Zr6CoCu (space group I4/mmm, #139) by DFT (r2SCAN) => quadrupole coupling size (Cu) 9.40 MHz, highest NQR line (Cu) 4.70 MHz
Sc2Zn7 (space group Cmcm, #63) by DFT (r2SCAN) => energy of formation -0.33 eV per atom
NaTa2Te4 (space group C2/m, #12) by r2SCAN+rVV10 => volume 26.8 Å³ per atom
Sc4MnPt5 (space group P4/mmm, #123) by DFT (r2SCAN) => elastic constant (C11) 189 GPa, elastic constant (C12) 141 GPa, elastic constant (C13) 133 GPa, elastic constant (C33) 197 GPa, elastic constant (C44) 60.9 GPa, elastic constant (C66) 65.4 GPa
Ca2YCu (space group P4mm, #99) by DFT (r2SCAN) => unscreened plasma energy of free electrons 2.93 eV, least unscreened plasma energy over polarisations 2.85 eV, lowest plasmon 10.33 eV, plasmonic quality −ε1/ε2 at 633 nm 0.91, sunlight absorbed by an opaque piece 39 %, daylight through a 10 nm film 48 %
K2F13 (space group P-1, #2) by DFT (r2SCAN) => volume 16.0 Å³ per atom
Ti2CoRhBi2 (space group Pm, #6) by r2SCAN shifted to the HSE06 gap => refractive index at long wavelengths 4.42, electronic permittivity 19.6, refractive index at 589 nm 6.89, birefringence at long wavelengths 0.032, birefringence at 589 nm 0.468, onset of direct absorption at 1 per μm 1.54 eV
La2Pd3PtGa4 (space group P-4m2, #115) by DFT (r2SCAN) => electrons per atom (filled shells, La 5d) 2.0, band centre from the Fermi level (filled shells, La 5d) -2.53 eV, electrons per atom (filled shells, La 4f) 0.2, band centre from the Fermi level (filled shells, La 4f) -1.90 eV, electrons per atom (filled shells, Pd 4d) 9.2, band centre from the Fermi level (filled shells, Pd 4d) -3.47 eV
NaCd2Zn2As3 (space group R-3m) by r2SCAN shifted to the HSE06 gap => refractive index at long wavelengths 3.55, electronic permittivity 12.6, refractive index at 589 nm 4.30, birefringence at long wavelengths 0.495, birefringence at 589 nm 0.154, onset of direct absorption at 1 per μm 0.49 eV
AgGaSiSe4 (space group I-4, #82) by r2SCAN+rVV10 => distance to the next valence band 0.27 eV
K5ReO6 (space group C2/m, #12) by DFT (r2SCAN) => electron mass (at 5° from [101]) 1.6 m_e, electron mass (along b) 2.3 m_e, electron mass (at 7° from [10−1]) 2.6 m_e
TaVRuAl (space group F-43m, #216) by DFT (r2SCAN) => mean Bader basin volume (Ta) 15.3 Å³, mean Bader basin volume (V) 12.1 Å³, mean Bader basin volume (Ru) 23.9 Å³, mean Bader basin volume (Al) 8.8 Å³